- lithium and silicon co-doped AlN, hexagonal BN-like polymorph with planarity enforced, 4.17% and 8.33% of cation sites respectively, fully relaxed, single Al42Si4Li2N48 SQS: HSE06 on r2SCAN+rVV10 geometries (remark: not checked against measurements) valence-band maximum relative to that of the wurtzite phase, aligned at the anions 0.35 eV, ΔEc relative to wurtzite (anion-aligned) 0.21 eV
- cubic zinc-blende GaN with 4.17% of the cations substituted by Li and 4.17% by P, fully relaxed, single Ga44Li2P2N48 SQS: HSE06 on r2SCAN+rVV10 geometries (remark: not checked against measurements) valence-band maximum relative to that of the wurtzite phase, aligned at the anions 1.07 eV, ΔEc relative to wurtzite (anion-aligned) -0.20 eV
- cobalt-doped ZnO, hexagonal BN-like polymorph with planarity enforced, 4.17% cation-site doping, fully relaxed, single Zn46Co2O48 SQS: HSE06 on r2SCAN+rVV10 geometries (remark: not checked against measurements) valence-band maximum relative to that of the wurtzite phase, aligned at the anions -0.06 eV, ΔEc relative to wurtzite (anion-aligned) 0.05 eV
- layered hexagonal (held flat) Al0.75Sc0.25N with As on 8.33% of the anion sites, fully relaxed, single Al36Sc12N44As4 SQS: HSE06 on r2SCAN+rVV10 geometries (remark: not checked against measurements) valence-band maximum relative to that of the wurtzite phase, aligned at the anions 0.64 eV, ΔEc relative to wurtzite (anion-aligned) 0.06 eV